First-principles data

MgAs2O6(11-20) slab (P-31m, no. 162), 4.8 Å thick by DFT (r2SCAN) → ionization potential 8.06 eV
Ta3Mo2 (P4/mmm, no. 123), neutral interstitial oxygen, supercell of 40 atoms by DFT (r2SCAN) → maximum change in position of a host atom 0.322 Å
FeCo2PtNi4 (P4mm, no. 99), neutral cobalt monovacancy, 32-atom cell, μ_i = μ_i(pure element) by DFT (PBEsol) → formation energy E_f 1.81 eV
ScTiNi (Pnma, no. 62), zirconium-for-scandium substitution, substituted fraction x = 1/8 by r2SCAN+SOC (remark: doubtful: it includes the strain energy of another functional's geometry) → energy of substitution 0.16 eV